Calculated properties

We ran HSE03 on Mn2ZnS3 in C2/m (Immm order) (remark: not the ground state) and found that its maximum spin magnetic moment on a single atom is 4.464 Bohr magnetons.